Calculated properties

| crystal | case | method | remark | eQV_zz/h at the ¹⁷O nucleus [MHz] | Voronoi spin population of the atom [electrons] |
|---|---|---|---|---|---|
| monoclinic HfO2 | Br substituting for O (Br_{O}), charge +2, spin 1/2, on the O site with 3 Hf at a mean 2.08 Å, about C1 symmetry, nucleus: O with 3 Hf at 2.09 to 2.16 Å, 4.42 Å from the atom with the most spin | r2SCAN on HSE06 geometries | this charge is never the stable one | -1.33 | 0.037 |
| θ-Al2O3 | F-N pair (F_{O}–N_{O}), charge +1, spin 1/2, on the O site with 3 Al at a mean 1.83 Å and the O site with 3 Al at a mean 1.79 Å, about C1 symmetry, nucleus: O with 3 Al at 1.73 to 1.90 Å, 2.84 Å from the atom with the most spin | r2SCAN on HSE06 geometries | - | 3.43 | 0.028 |